{"formula": "Zr₃Ti₃Sn₂Si", "sg": "P6̄2m, #189", "case": "molybdenum replacing zirconium, 1 in every 9 substituted", "xc": "DFT-PBEsol", "electronic density of states near the Fermi level (within about 0.4 eV) [states/eV per atom]": 0.588}
{"formula": "Ir₂Co", "case": "(110) film, approximately 9 Å thick, {100} in cubic notation, with rhodium replacing the outermost cobalt", "xc": "MGGAC", "remark": "doubtful", "work function Φ [eV]": 5.36}
{"formula": "SrLaAg₁₀", "sg": "Pmmm, #47", "case": "palladium replacing silver (site 2 of 5), 1 in every 20 substituted", "xc": "DFT-PBEsol", "energy of substitution [eV]": -0.45}
{"formula": "Ca₄SmB₃O₁₀", "sg": "Cm, #8", "xc": "SCAN+rVV10", "maximum local spin moment [μ_B]": 4.925}
{"formula": "FePt₂Ni₈(100) slab", "sg": "C2/m, #12", "case": "film 6.2 angstroms in thickness", "xc": "DFT-HSE06", "remark": "doubtful: it includes the strain energy of another functional's geometry", "E_surf [J/m²]": 1.83}
{"formula": "Mg₈In", "sg": "I4/mmm, #139", "case": "neutral magnesium vacancy (next to 2 In and 10 Mg), Mg-rich environment, 27 atoms per supercell", "xc": "DFT-HSE06", "remark": "doubtful: it includes the strain energy of another functional's geometry", "formation energy E_f [eV]": 0.83}
{"formula": "Hf₂Si", "sg": "I4/mcm, #140", "case": "niobium replacing hafnium, 1 in every 16 substituted", "xc": "PET-OMAD-S (machine-learned potential)", "energy of substitution [eV]": 0.23}
{"formula": "FeGa₃", "sg": "P4₂/mnm, #136", "case": "lithium replacing iron, 1 in every 8 substituted", "xc": "DFT-r2SCAN", "remark": "doubtful", "a [angstrom]": 6.236, "c-axis lattice parameter [angstrom]": 6.435, "average bond length at the dopant site (9 nearest neighbors) [angstrom]": 2.491, "atomic volume change ΔΩ/Ω0 [%]": 0.723}